Calculated properties

At the r2SCAN+D3(BJ) level, orthorhombic CuSiSO2 [Pmc2_1] shows a magnetic moment per atom of 0.08 Bohr magnetons per atom.